Calculated properties

Al (space group Fm-3m, no. 225), (111) cleavage through a layer of substitutional Ga on Al sites, 3.63 Ga per nm² or 1 per 4 primitive cells of the plane, neutral cell, cut between atomic planes 2.30 Å apart
functional: r2SCAN meta-GGA
rigid separation energy in the large-separation limit: 1.741 J/m^2

Cu (space group Fm-3m, no. 225), (111) cleavage through a layer of substitutional Mo on Cu sites, 4.52 Mo per nm² or 1 per 4 primitive cells of the plane, neutral cell, cut between atomic planes 2.06 Å apart
functional: r2SCAN meta-GGA
rigid-body separation energy E_sep at a crack opening of 0.25 Å: 0.280 J/m^2
rigid-body separation energy E_sep at a crack opening of 0.45 Å: 0.709 J/m^2
rigid-body separation energy E_sep at a crack opening of 0.49 Å: 0.799 J/m^2
rigid-body separation energy E_sep at a crack opening of 0.65 Å: 1.160 J/m^2
rigid-body separation energy E_sep at a crack opening of 0.9 Å: 1.667 J/m^2
rigid-body separation energy E_sep at a crack opening of 1.4 Å: 2.388 J/m^2

Si (space group Fd-3m, no. 227), (111) cleavage through a layer of substitutional Pb on Si sites, 1.95 Pb per nm² or 1 per 4 primitive cells of the plane, neutral cell, cut between atomic planes 2.36 Å apart
functional: r2SCAN meta-GGA
rigid-body separation energy E_sep at a crack opening of 2.2 Å: 2.850 J/m^2
rigid separation energy in the large-separation limit: 2.988 J/m^2